First-principles data

## Sr3SbN (P6_3/mmc, No. 194)
r2SCAN+rVV10 results
theoretical density: 4.74 g cm⁻³
energy above the convex hull of competing phases: 8 meV atom⁻¹
E_coh: 3.85 eV per atom